DFT results

- Cr3RuO6(OH)2 (C2/m): hybrid DFT (HSE06) Heyd–Scuseria–Ernzerhof (HSE06) energy gap E_g 1.14 eV